{"formula": "Li₄N₁₆Re₃Ta₃W₄ (100)", "sg": "Amm2", "xc": "PBEsol", "remark": "may be polar", "surface energy [J/m2]": 2.20}
{"formula": "Al₇Hf₂NaSi", "sg": "P4/nmm", "xc": "r2SCAN", "mean surface energy of the equilibrium shape [J/m²]": 0.59, "share of the equilibrium shape on its main form of face [%]": 71, "flatness of the equilibrium shape": 4.73, "elongation of the equilibrium shape": 1, "sphericity of the equilibrium shape": 0.63, "formation energy of a 5 nm particle [eV per atom]": -0.230}
{"formula": "pyrite-type palladium diarsenide (100)", "xc": "RPBE", "adsorption energy of whole O2 in RPBE [eV]": -0.11}
{"formula": "Be4TeSe3", "sg": "Pmm2", "case": "(010) surface", "xc": "r²SCAN+rVV10", "surface energy [J/m2]": 0.62}
{"formula": "Fe3RuPd12", "sg": "P4/mmm", "xc": "r2SCAN", "bulk modulus [GPa]": 189}
{"formula": "CuBe3", "sg": "P63/mmc", "xc": "r2SCAN", "volume [Å³/atom]": 8.8}
{"formula": "Bi₂O₉Si₃", "sg": "P6₃/m", "xc": "r2SCAN", "formation energy [eV/atom]": -2.45}
{"formula": "O₉Rh₂Te₃", "sg": "Pnma", "xc": "HSE06", "theoretical least direct gap [eV]": 2.36}
{"formula": "CsSm₆₃", "sg": "Fm3̄m", "xc": "r2SCAN", "remark": "4f levels left out", "theoretical band gap [eV]": 0.00}
{"formula": "As₂SeTe₂", "sg": "R3̄m", "xc": "r²SCAN+D4", "volume [Å³/atom]": 26.8}
{"formula": "CGaTi₂ MAX phase", "xc": "r2SCAN", "formation energy [eV/atom]": -0.85}
{"formula": "Al₂MgTe₄ (100)", "sg": "Aem2", "xc": "r²SCAN+rVV10", "surface energy [J/m2]": 0.55}
{"formula": "Y2Ta3Ge4", "sg": "Pnma", "xc": "r2SCAN", "density [g/cm³]": 10.00, "energy above competing phases [meV/atom]": -51, "cohesive energy [eV/atom]": 6.01, "states at Fermi level [per eV per atom]": 0.29}
{"formula": "BaKO₆SnTa", "sg": "F4̄3m", "xc": "HSE06", "net magnetic moment [μB/atom]": 0.00}
{"formula": "Ag₇As₈CuO₃₂Sr₈", "sg": "C2", "xc": "r²SCANh", "net magnetic moment [μB/atom]": 0.00}
{"formula": "Ga₄Zr", "sg": "P4/mmm", "case": "no spin", "xc": "r2SCAN", "density [g/cm³]": 6.97, "cohesive energy [eV/atom]": 3.79, "states at Fermi level [per eV per atom]": 0.328}
{"formula": "Ni₄O₂₇V₉", "sg": "P1", "xc": "r²SCAN+U", "density [g/cm³]": 4.26, "energy above competing phases [meV/atom]": 30}
{"formula": "Cu₂O₄SiZn", "sg": "I4̄2d", "xc": "HSE06", "formation energy [eV/atom]": -1.63}
{"formula": "Pb5Ta4O15", "sg": "P-3c1", "xc": "r2SCAN", "density [g/cm³]": 10.23, "energy above competing phases [meV/atom]": 42, "cohesive energy [eV/atom]": 6.07}
{"formula": "Ti5N4", "sg": "P-3m1", "case": "(10-12) surface", "xc": "r2SCAN", "surface energy [J/m2]": 2.01}
{"formula": "orthorhombic SiP2", "sg": "Pnma", "xc": "r2SCAN", "shear modulus [GPa]": 19, "Young's modulus [GPa]": 45}
{"formula": "O₆P₂V", "sg": "C2/c", "case": "neutral vanadium-site vacancy (v_V)", "xc": "r²SCAN+U", "change of the net moment by a vacancy [μB]": 1.23}
{"formula": "tantalum diarsenide (TaAs₂)", "sg": "C2/m", "xc": "r2SCAN", "volume [Å³/atom]": 18.1}
{"formula": "B₄Mn₃Zn (013)", "sg": "Pmmm", "xc": "PBEsol", "surface energy [J/m2]": 2.22}
{"formula": "carborundum (SiC)", "sg": "Cmc2₁", "xc": "r2SCAN", "shear modulus [GPa]": 189, "Young's modulus [GPa]": 443, "expt.": "SiC (phase not stated): shear modulus = 181 GPa (sublimed, 3.157 g/cm3), Young's modulus = 450 GPa (approximate)"}
{"formula": "Ag₃S₆Ti₂", "sg": "R3̄", "xc": "r²SCAN+rVV10", "volume [Å³/atom]": 20.4}
{"formula": "palladous chloride (PdCl₂)", "sg": "Pnnm", "case": "(110) face, slab: large", "xc": "the study of adsorption in HSE06+D4 (starting from r²SCAN's structures)", "adsorption energy of CO by HSE06+D4 [eV]": -0.10}
{"formula": "Se₂Tl", "sg": "I4/mcm", "xc": "r2SCAN", "net magnetic moment [μB/atom]": 0.00}
{"formula": "FeGaRh₂", "sg": "I4/mmm", "xc": "r2SCAN", "volume [Å³/atom]": 13.4}
{"formula": "BeGe", "sg": "P2₁3", "xc": "r2SCAN", "formation energy [eV/atom]": 0.62}
{"formula": "magnesium molybdate (MgMoO₄)", "sg": "Cmcm", "xc": "r2SCAN", "shear modulus [GPa]": 44, "Young's modulus [GPa]": 108}
{"formula": "Hf₂Mg₃Sc₆Te₁₆", "sg": "R3m", "xc": "r²SCAN+rVV10", "formation energy [eV/atom]": -1.22}